Computed values

indium thallium fluoride InTlF₆ [R3̄, rhombohedral], using the BiTlF₆ cell parameters; GGA-PBEsol (remark: doubtful: it relaxed to a cell whose proportions differ from the given one's by over 8%); reciprocal of the direction-averaged inverse hole effective mass: 1.377 m_0; Hill-averaged shear modulus GH: 18.14 GPa; VRH-averaged elastic modulus E: 35.18 GPa; elastic stiffness c11: 27.29 GPa; elastic stiffness c12: -10.20 GPa
C₁₈H₁₂N₄ [P1̄, triclinic], -1.5% (001) biaxial strain; rVV10 (remark: doubtful); reciprocal of the direction-averaged inverse hole effective mass: 0.694 m_0
Sn2Ge2SeTe3 [Pm]; DFT-LDA; reciprocal of the direction-averaged inverse hole effective mass: 0.320 m_0
magnesium boride MgB₄ [Pnma, orthorhombic]; GGA-PBEsol; reciprocal of the direction-averaged inverse hole effective mass: 0.269 m_0
SiBi4Se7 [P-3m1]; DFT-LDA (remark: doubtful: the gap is so narrow that the bands may be inverted); reciprocal of the direction-averaged inverse hole effective mass: 0.255 m_0
C₁₉Cr₂Fe₃O₁₉Sb₂ [P1̄, triclinic], uniaxial [010] strain of -2%; rVV10 (remark: doubtful: the cell isn't fully relaxed); reciprocal of the direction-averaged inverse hole effective mass: 3.959 m_0; E(ε) − E(0): 0.392 meV/atom; uniaxial stress σ (positive in tension): -0.421 GPa
alpha-N [Pa3̄, cubic]; DFT-LDA (remark: doubtful); reciprocal of the direction-averaged inverse hole effective mass: 6.240 m_0
Ca₂UAs₂O₁₀ [C2/m, monoclinic]; GGA-PBEsol (remark: doubtful); reciprocal of the direction-averaged inverse hole effective mass: 3.054 m_0
Fr₄Mg₂Se₃S [Cm, monoclinic]; GGA-PBEsol; reciprocal of the direction-averaged inverse hole effective mass: 1.263 m_0
aluminum bismuth oxide AlBiO₃ [C2/m, monoclinic], +2% (001) biaxial strain; DFT-LDA (remark: doubtful); reciprocal of the direction-averaged inverse hole effective mass: 2.189 m_0
strontium lead hydride Sr₂PbH₈ [C2/m, monoclinic]; optB88-vdW (remark: doubtful); reciprocal of the direction-averaged inverse hole effective mass: 5.491 m_0
C4H12Cl2CoN20 [P4nc]; HSE; reciprocal of the direction-averaged inverse hole effective mass: 1.669 m_0; maximum local spin moment: 0.909 Bohr magnetons
ZrSi₄C₅ [P3m1, trigonal]; GFN1-xTB (tight binding); reciprocal of the direction-averaged inverse hole effective mass: 1.306 m_0
1T-PtS₂, under +2.25% shear between [112̄0] and [0001]; optB86b-vdW (remark: doubtful); reciprocal of the direction-averaged inverse hole effective mass: 0.526 m_0
NaGeBiTe₃ [P3m1, trigonal], uniaxial [0001] strain of +2%; SCAN; reciprocal of the direction-averaged inverse hole effective mass: 0.433 m_0
rubidium yttrium indium iodide RbYIn₂I₆ [R3, rhombohedral]; r²SCAN; reciprocal of the direction-averaged inverse hole effective mass: 0.801 m_0